DFT-r2SCAN predicts that Zn2Sr3 (Cmmm) has a ρ_calc of 3.59 g/cm^3 and an atomization energy per atom of 1.82 eV atom⁻¹.
DFT-r2SCAN gives Ga2Mn (P4/mmm) a ρ_calc of 6.60 g/cm^3, a formation energy with respect to competing phases of 19 meV per atom, an atomization energy per atom of 3.13 eV atom⁻¹ and a DOS at EF of 0.50 per eV per atom.
DFT-r2SCAN gives MgCdO2 (R-3m) a ρ_calc of 6.25 g/cm^3 and a formation energy with respect to competing phases of 58 meV per atom.
r²SCAN+rVV10 predicts that GaAu2BS4 (I-4) has a ρ_calc of 6.85 g/cm^3, a formation energy with respect to competing phases of 141 meV per atom and an atomization energy per atom of 3.95 eV atom⁻¹.
DFT-r2SCAN gives BiRe2O6 (C2/c) a ρ_calc of 10.26 g/cm^3, a formation energy with respect to competing phases of -12 meV per atom, an atomization energy per atom of 5.44 eV atom⁻¹ and a DOS at EF of 0.25 per eV per atom.
DFT-r2SCAN gives GaRuO4 (P21/c) a ρ_calc of 6.28 g/cm^3, a formation energy with respect to competing phases of 5 meV per atom and an atomization energy per atom of 4.86 eV atom⁻¹.
Experiment gives FeSbSe (P21/c) a density of 7.65 g/cm³ (arsenopyrite type, 298 K, X-ray density). r²SCAN+rVV10 gives FeSbSe (P21/c) a ρ_calc of 7.98 g/cm^3, a formation energy with respect to competing phases of 90 meV per atom and an atomization energy per atom of 3.63 eV atom⁻¹.
r²SCAN+rVV10 gives TaSb2 (C2/m) a ρ_calc of 10.43 g/cm^3, a formation energy with respect to competing phases of -66 meV per atom, an atomization energy per atom of 4.79 eV atom⁻¹ and a DOS at EF of 0.11 per eV per atom.
DFT-r2SCAN gives Y2GaP (Cmcm) a ρ_calc of 4.90 g/cm^3, a formation energy with respect to competing phases of 12 meV per atom, an atomization energy per atom of 4.92 eV atom⁻¹ and a DOS at EF of 0.41 per eV per atom.
DFT-r2SCAN gives Sr2Ag2ZrS5 (C2/m) a ρ_calc of 4.73 g/cm^3, a formation energy with respect to competing phases of 13 meV per atom and an atomization energy per atom of 4.54 eV atom⁻¹.
DFT-r2SCAN predicts that Al2ZnRh3 (P4/mmm) has a ρ_calc of 8.98 g/cm^3, a formation energy with respect to competing phases of -5 meV per atom, an atomization energy per atom of 5.14 eV atom⁻¹ and a DOS at EF of 0.21 per eV per atom.
DFT-r2SCAN gives ZnPtGe (F-43m) a ρ_calc of 10.68 g/cm^3, a formation energy with respect to competing phases of 31 meV per atom, an atomization energy per atom of 4.07 eV atom⁻¹ and a DOS at EF of 0.39 per eV per atom.
DFT-r2SCAN predicts that AlKTe2 (I4/mcm) has a ρ_calc of 4.07 g/cm^3 and an atomization energy per atom of 3.21 eV atom⁻¹.
DFT-r2SCAN gives Al3Ru4B2 (P4/mmm) a ρ_calc of 7.99 g/cm^3, a formation energy with respect to competing phases of -50 meV per atom, an atomization energy per atom of 6.01 eV atom⁻¹ and a DOS at EF of 0.25 per eV per atom.
Experimentally, B2F4 (P21/c) has a density of 1.92 g/cm³ (monoclinic, calculated from crystal structure). rev-vdW-DF2 predicts that B2F4 (P21/c) has a ρ_calc of 1.98 g/cm^3 and a formation energy with respect to competing phases of 122 meV per atom.
DFT-r2SCAN gives LiSrGa4 (P-6m2) a ρ_calc of 5.06 g/cm^3, a formation energy with respect to competing phases of 30 meV per atom, an atomization energy per atom of 2.90 eV atom⁻¹ and a DOS at EF of 0.33 per eV per atom.